| Compound | Symmetry | System | Method | Remark | Directionally averaged hole effective mass (harmonic mean) [m0] |
|---|---|---|---|---|---|
| PdHgF6 | R-3 | - | r2SCAN meta-GGA | doubtful | 3.055 |
| CO2 (carbon dioxide) | R-3c, no. 167 | at a pressure of 1 GPa | r2SCAN+rVV10 | doubtful | 4.010 |
| C26H26S2 | P-1, no. 2 | at a pressure of 4 GPa | mTASK | doubtful | 1.178 |
| ordered ZnS0.125Se0.875 | P3m1, no. 156 | - | mBJ | - | 0.539 |